Computed values

## monoclinic Cs2WO2F4 [#12], (010) face, 12.3 Å thick layer
HISS results
VBM depth below vacuum: 7.54 eV

## CrSnO4 [I-4m2], (100) surface, 7.6 Å film
DFT-HSE06 results
VBM depth below vacuum: 6.98 eV

## tetragonal ordered In0.8Ga0.2As [#119], (100) face, 8.5 Å thick layer
DFT (LDA) results
VBM depth below vacuum: 5.01 eV

## KCrO2 [P63/mmc], (11-20) surface, 7.6 Å film
DFT (LDA) results
remark: not the ground state
VBM depth below vacuum: 1.69 eV

## ScInS3 [Cmc21], sheet, 1 layer
r2SCAN+D3(BJ) results
VBM depth below vacuum: 6.87 eV

## MgBiS2Br [C2/m], (100) surface, 6.3 Å film
DFT-PBEsol results
VBM depth below vacuum: 5.24 eV

## Yb2Si2O7 (ytterbium disilicate), (110) slab, thickness of about 11 Å, with substitution of the outermost O by S
DFT-r2SCAN results
remark: 4f levels left out
VBM depth below vacuum: 7.03 eV

## monoclinic ordered Hg0.6Zn0.4Se0.4Te0.6 [#8], (010) face, 8.7 Å thick layer
DFT-HSE06 results
VBM depth below vacuum: 5.64 eV